Simulation summary

With r²SCAN+rVV10, we obtain for the reaction [C2H3O2]* + Ti(NMe2)4 → NMe2* + [C2H3O2]Ti(NMe2)3 (Ti(NMe2)4 = tetrakis(dimethylamido)titanium) at a full inhibitor layer of acetic acid (bound by AcOH + NH2* → C2H3O2* + NH3; 4.3 per nm²) on a-Si3N4 with 4.3 NH2/nm² and 4.3 NH/nm² (in-plane cell area 1.16 nm²) (remark: one patch of a glass that a learned potential made; the slab has a lower form) a Bader charge on the reacting Si atom in the transition state of 3.14 e, a Bader charge on the reacting O atom in the transition state of -1.31 e, a Bader charge on the reacting Ti atom in the transition state of 2.08 e and a Bader charge on the reacting N atom in the transition state of -1.40 e. Calculations on the gas-phase reaction TaI5 + SiH4 → TaHI4 + SiH3I with ωB97M(2)//PBE0-D3(BJ) (remark: not checked against measurements) yield a molar enthalpy of reaction, Δ_rH_m, at 298 K of 34.9 kJ/mol. Calculations on substitutional Au on the Zr site (AuZr) in HZO (HfZrO4) (P2_1) (ordered phase of the alloy) with r2SCAN meta-GGA yield a d_NN(Au–O) at q = -3 of 2.07 Å and an off-centre displacement of the Au atom at charge -3 of 1.06 Å. Calculations on an Y_Al + O_N complex at the (11-20)-plane 180° domain wall in wurtzite AlN (armchair-type inversion boundary, defect complex of charge +1 at fractional coordinates (0.333, 0.667, 0) and (-0.333, 0.333, 0) of the nonpolar parent phase, one per 107 Å² of wall) with r²SCAN+rVV10 yield a shortest oxygen bond in the energetically preferred domain of 1.89 Å and an AIM charge of O (Bader partitioning) in the domain of lowest energy of -1.72 e.